DFT results

Q: What does r2SCAN give for Mg₂HfRh₅B₂ in P4/mbm, No. 127?
A: The cell volume per atom is 14 Å³ per atom.

Q: What does r²SCAN+U give for InCrWO₆ in P-31c, No. 163?
A: The cell volume per atom is 11 Å³ per atom.

Q: What does r²SCAN+rVV10 give for BaCaFeSe₃ in Cmcm, No. 63?
A: The cell volume per atom is 27 Å³ per atom.

Task: estimate the r2SCAN result for SrMg2CoH8 in P-3m1.
Answer: cell volume per atom 9 Å³ per atom

Q: What does r²SCAN+rVV10 give for La₅Au₂N₂ in Ima2, No. 46?
A: The cell volume per atom is 27 Å³ per atom.

Task: estimate the r2SCAN result for Ti₂Mn₃Fe in P6₃/mmc, No. 194.
Answer: cell volume per atom 13 Å³ per atom

Task: estimate the r2SCAN result for Hf₅GaSn₃ in P6₃/mcm, No. 193.
Answer: cell volume per atom 21 Å³ per atom

Task: estimate the r²SCAN+rVV10 result for TlLuS2 in P63/mmc.
Answer: cell volume per atom 25 Å³ per atom

Task: estimate the r2SCAN result for Sc₂Zr₃N₄ in P-3m1, No. 164.
Answer: cell volume per atom 13 Å³ per atom

Task: estimate the r²SCAN+rVV10 result for CsNaHgTe₂ in I-4m2, No. 119.
Answer: cell volume per atom 35 Å³ per atom

Q: What does r²SCAN+rVV10 give for K2ScNpSe4 in P2/m?
A: The cell volume per atom is 28 Å³ per atom.

Task: estimate the r2SCAN result for Mg₈Ni₂Rh in C2/m, No. 12.
Answer: cell volume per atom 17 Å³ per atom